{"formula": "amorphous In-Ga-Zn-O (In:Ga:Zn = 3:2:1)", "case": "O atom (bonded to 1 In and 2 Ga; 2.66 Å from the defect) at an O vacancy holding one H (charge +1; as H on metal; the missing O was bonded to 1 In, 1 Ga and 2 Zn; nearest metals In at 2.0 Å, Zn at 2.1 Å, Zn at 2.3 Å, Ga at 2.5 Å and In at 3.6 Å)", "xc": "r2SCAN meta-GGA", "remark": "not checked against measurements; a learned potential made the glass; includes a lasting rearrangement of the glass; without the cell's charged background, about 0.2 eV higher per unit of positive charge; with the core hole its sign may differ", "initial-state O 1s binding-energy shift (relative to its element's mean in the defect-free film) [eV]": 0.38, "initial-state O 1s binding-energy shift (relative to the same atom without the defect) [eV]": 0.32}
{"formula": "O-deficient site (V_O) with added S close to the a-SiO2/a-InGaZnO4 interface", "case": "3.3 Å into the amorphous InGaZnO4 from interface 1", "xc": "HISS", "remark": "one site in one model; a metastable level in HSE06; includes a wider rearrangement of the stack; an unsure charge correction; its depth differs with its charge; the same calculation in HSE06 missed its lab check", "transition level above valence band of amorphous InGaZnO4 (+3/+2) [eV]": 1.94}
{"formula": "reaction Ti(N(CH3)2)4* → Ti(CH3NCH2)(N(CH3)2)3* + H* on Si-terminated C54-TiSi2(111) precovered with 5.5 I per nm²", "case": "1.82 nm² cell", "xc": "optB88-vdW//rev-vdW-DF2", "remark": "the same calculation in rev-vdW-DF2 missed its lab check on clean surfaces' barriers; the barrier may be too high, as the path starts above the reactants' lowest state; any barrier to entering the layer is left out", "energy of the transition state relative to the gas-phase reactant [eV]": -0.21}
{"formula": "AlN (wurtzite), Sr content 12.5% and Ge content 12.5% of cation sites", "case": "stress-free, one quasi-random Al36Sr6Ge6N48 cell, lowest unconstrained path found for polarization reversal in 48 formula units", "xc": "HSE06 on r²SCAN+rVV10 geometries", "remark": "not checked against measurements", "switching barrier [meV per formula unit]": 64.3}